Calculated properties

## Mo$_3$Pd$_{13}$ (space group Amm2, orthorhombic), Pt$_{\mathrm{Pd}}$ (site 1 of 7), site fraction 1/26
r2SCAN+rVV10 results
substitution energy: -0.25 eV

## PdCl2, neutral Cl vacancy in a sheet, 36-atom cell
DFT (PBEsol) results
total spin moment m$_s$ of the cell: 1 Bohr magnetons
highest spin magnetic moment among all atomic sites: 0.467 Bohr magnetons

## LaCo (space group P63/mmc), Au substituting for Co, 1 in 16
DFT (r2SCAN) results
density of electronic states g(E) within roughly 0.4 eV on either side of the Fermi level: 0.680 states/eV per atom
near-E$_F$ spin polarization: 9.63 %
highest spin magnetic moment among all atomic sites: 1.124 Bohr magnetons

## Ti$_6$BP$_2$ (space group P$\bar{6}$2m, hexagonal), (10$\bar{1}$0) slab, film thickness 5.6 Å
hybrid DFT (HSE06) results
calculated band gap: 0.00 eV

## K2NiF4-type Ca2SiO4 (space group I4/mmm), (100) surface, 3.6 Å film
SG4 results
IP: 4.28 eV

## ordered InSe$_{0.5}$S$_{0.5}$, neutral v$_{\mathrm{In}}$ (next to 1 In, 2 S and 1 Se) in a sheet, 32 atoms per supercell, pure elements as reference
r2SCAN+D3(BJ)-ATM results
ΔE$_f$: 3.12 eV

## BaCu$_3$O$_4$ (space group Cmmm, orthorhombic), Gd$_{\mathrm{Ba}}$, site fraction 1/4
DFT (PBEsol) results
unit cell dimension a: 5.455 Å
b: 10.91 Å
unit-cell parameter c: 3.727 Å
doped-site bond distance d$_{avg}$, averaged over the 8 nearest neighbours: 2.479 Å
per-atom volume change ΔV/V$_0$: -5.776 %

## Sr$_2$Pd (space group Pnma, orthorhombic)
DFT-LDA results
density of electronic states g(E) within roughly 0.4 eV on either side of the Fermi level: 0.516 states/eV per atom